PET-OMat-S (machine-learned potential) gives Cu2YAs2 in P-3m1 a shear modulus (VRH average) of 31.65 GPa, a Hill-averaged Young's modulus of 84.88 GPa, a single-crystal elastic constant C11 of 145.8 GPa, a single-crystal elastic constant C12 of 60.30 GPa, a single-crystal elastic constant C13 of 62.34 GPa and a single-crystal elastic constant C33 of 138.0 GPa.
LDA gives ordered Cs0.8K0.2H in R-3m (remark: doubtful) an electron band mass of 0.40 mₑ.
r2SCAN+SOC gives neutral V(Ta) (site 3 of 5) in ordered Ta0.875Nb0.125C in P2/m (simulation box of 32 atoms) a D(E) averaged from about 0.4 eV below to about 0.4 eV above E_F of 0.281 states/eV per atom.
LDA gives the AlCu4(010) surface in P21/m (8.3 Å thick) (remark: doubtful: it includes the strain energy of another functional's geometry) a surface energy of 1.84 J/m^2.
r2SCAN gives Ca6LiNa2N3Se3 in C2/m an electron band mass of 0.46 mₑ.
r2SCAN gives As(Si) (5-fold site) in Al4Ba2Si3Ge in C222 (substitution level 1/9) an a of 6.657 Å, a b lattice parameter of 6.761 Å, a cell length c of 9.969 Å, an average distance from the impurity site to the 5 nearest atoms of 2.757 Å and a change in cell volume per atom of 0.806 %.
PBEsol gives the HgCs2ClBr3(100) surface in Immm (10.9 Å thick) an ionization potential (IP) of 5.36 eV.
HSE06 predicts that the (11-20) surface of CdZn4S2Se3 in R3m (7.9 Å film) has a mean nearest-neighbour distance of 2.364 Å, a film thickness (nucleus to nucleus) of 6.596 Å and a smallest interatomic separation of 2.269 Å.